First-principles data

an O vacancy in amorphous In-Si oxide (In:Si = 5:1), mean over sites
functional: DD-PBE0
remark: a learned potential made the glass; not checked against measurements; leaves out sites that trap nothing, so probably too deep for the whole film; some of its traps are shallow in r2SCAN, and may ionise in a larger cell
trap depth E$_{c}$ − E$_{t}$ (2+/0): -0.18 eV
energy separation E$_{C}$ − E$_{T}$ for the +2/0 transition, each charge state having made any downhill hop: -0.37 eV
depth of the +2/0 charge-transition level below the conduction-band minimum, same site for both charge states: -0.03 eV

Ru substituting for Si at the coincidence interface of tetragonal MoSi2(110) with Si-terminated 3C-SiC(111), one solute atom per 0.71 nm², matched at 4:9 surface cells, rotated by 0.1°, SiC strained by -2% and -2.3%
functional: RPBE
remark: the same calculation in r2SCAN missed its lab check; an idealized interface, with no sites tried inside the SiC
Rice-Wang strengthening energy per solute atom (positive = strengthening, negative = embrittling), solute remaining on the MoSi$_{2}$ surface: -0.18 eV

wurtzite AlN(0001) thin film sandwiched between MoSi$_{2}$(110) electrodes under short-circuit conditions, 8 cation planes thick, tetragonal MoSi2 strained to fit the film, abrupt single-domain model, polarized from bottom to top, with one N vacancy in the outermost layer at the top interface, one per 75 Å², neutral cell, planes counted from the interface that the polarization points away from
functional: r2SCAN+rVV10
remark: not checked against measurements; an electrode reconstructed
Fermi-level density of states of cation layer 7: 0.013 per eV per cation
Fermi-level density of states of cation layer 8: 0.023 per eV per cation

heavily magnesium-doped GaP (F-43m, 1.5×10²¹ dopant atoms/cm³ on 6.25% of the gallium sites), periodically doped with neutral impurities, r2SCAN cell parameters from before doping, excluding SOC
functional: HSE06 on r2SCAN geometries
remark: this method missed its lab check
hole Drude effective mass: 0.513 m₀
unscreened plasma energy ħω_p: 2.04 eV

the reaction Al(hfac)I2* → AlI2* + hfac* on Al/Cu-terminated θ-CuAl2(101), hfac: hexafluoroacetylacetonate
functional: r2SCAN+rVV10//rev-vdW-DF2
remark: this method puts whole depositions too far uphill; the surface itself rearranges
reaction energy with each species adsorbed separately: 0.25 eV

Hf on Si's site near the interface of HfO2 on Si(001), 1.3 Å into the Si from interface 2, the lower (001) face of Si against HfO2, at a site bonded to 4 Si
functional: DFT-r2SCAN
remark: one site in one model; includes a wider rearrangement of the stack
effective correlation energy U (negative for negative-U behavior), charge state -1: -0.02 eV

monoclinic HfO2(001) on amorphous SiO2, Hf atom (bonded to 5 O at 2.00 to 2.63 Å and 1 Hf at 3.24 Å; 1.7 Å from the defect's centre; 1.1 Å into the monoclinic HfO2 from the interface) at an O vacancy (charge 0; 0.7 Å into the monoclinic HfO2 from the interface) in a stack
functional: r2SCAN ΔSCF on HSE06 geometries
remark: atoms' shifts narrowly missed their lab check; one small model of the interface; the frozen core made Hf's shifts 21% too large in test molecules
defect-induced shift in the Hf 4f binding energy of the same atom: -0.58 eV

an O dangling bond (backed by three Hf) near the interface of amorphous HfO2 on monolayer WS2, 1.8 Å into the amorphous HfO2 from interface 1, total charge 0, reaction: O-H + H′2 → O-H′ + HH′
functional: HSE06+D3(BJ)
remark: one path at one site in one model; an end point may not be fully relaxed; the path dips below its start; not checked against measurements
energy of the initial state with respect to a lone neutral passivated site and a free H$_{2}$ molecule: -0.07 eV

beta-Si3N4 (P63/m), Se on N's site, charge +2, spin 1/2, on the N site with 3 Si at a mean 1.73 Å, about C3h symmetry, nucleus: Si with 4 N at 1.72 to 1.78 Å, 3.39 Å from the atom with the most spin, mean of 6 alike
functional: DFT-HSE06
remark: the isotropic part lacks core polarization
isotropic hyperfine constant a(²⁹Si): 6.36 MHz
b(²⁹Si) (A∥ = a + 2b): -0.46 MHz

Hf(NH$_{2}$)Br$_{4}$* on Hf/N-terminated HfN(100)
functional: optB88-vdW//rev-vdW-DF2
remark: the same calculation in rev-vdW-DF2 missed its lab check
energy of formation from Hf(s), HBr(g), NH$_{3}$(g) and H$_{2}$(g): -11.79 eV

one H2 molecule on free-standing pristine monolayer 1H-MoS2, at the transition state for passing through
functional: r2SCAN+rVV10
remark: the gas bonds to the opening on its way, and may stay there; the molecule splits and forms again on the way
harmonic frequency of the adsorbate's highest mode (frozen substrate): 1267 1/cm
2nd highest guest harmonic frequency in the rigid-sheet approximation: 1116 1/cm
3rd highest harmonic vibrational frequency of the guest (sheet fixed): 1026 1/cm
4th highest harmonic frequency from the guest-only partial Hessian: 936 1/cm
5th highest harmonic frequency from the guest-only partial Hessian: 700 1/cm
ν$_{imag}$ along the path (sheet atoms frozen): 223 1/cm

Ag_i in amorphous Ir$_{45}$Ta$_{55}$, relaxation started from the biggest holes in the network, averaged over sites
functional: DFT-r2SCAN
remark: a learned potential made the glass
QTAIM charge of Ag at the equilibrium position: -0.47 e
Bader volume of Ag at its equilibrium site: 16.8 Å3
local moment on the Ag atom at its resting site: 0 Bohr magnetons
distance from Ag to its nearest neighbor at rest: 2.64 Å